{"formula": "Cs2SCl4Br2", "sg": "#139", "xc": "DFT (PBEsol)", "remark": "without LO-TO splitting", "top optical phonon [cm-1]": 334}
{"formula": "BeZnS2", "sg": "#122", "case": "(110) facet, 3.6 Å slab", "xc": "DFT-LDA", "remark": "doubtful: it includes the strain energy of another functional's geometry", "surface energy [J/m2]": 0.74}
{"formula": "RbCrCl3", "sg": "#15", "xc": "DFT (PBEsol)", "remark": "not the ground state", "calculated band gap [eV]": 0.46}
{"formula": "Sr2MgPt4Ga3", "sg": "#115", "case": "neutral Ga-site vacancy (V_Ga) (8-fold site), periodic cell with 40 atoms", "xc": "r2SCAN meta-GGA", "density of states within about 0.4 eV of the Fermi level [states/eV per atom]": 0.405}
{"formula": "ZrGeO4 (zirconium germanate)", "sg": "#15", "xc": "r2SCAN meta-GGA", "lattice constant a [Å]": 6.897, "lattice constant b [Å]": 10.59, "lattice constant c [Å]": 4.877}
{"formula": "Ni2Si (dinickel silicide)", "sg": "#189", "case": "(10-10) facet, 16.6 Å slab", "xc": "r2SCAN+rVV10", "work function [eV]": 5.06, "observed": "Ni2Si (Pnma): work function 4.94 eV"}
{"formula": "O1-NiO2", "sg": "P-3m1", "case": "Na substituting for Ni, 1 in 9", "xc": "HSE06+D3(BJ)", "calculated widest gap near the Fermi level [eV]": 0.690, "calculated gap between filled and empty levels [eV]": 0.690, "net spin moment of the cell [μB]": 3, "largest spin moment on one atom [μB]": 0.473}
{"formula": "ZrCd", "sg": "#129", "case": "(101) facet, 8.7 Å slab", "xc": "DFT (PBEsol)", "density of states within about 0.2 eV of the Fermi level [states/eV per atom]": 1.017}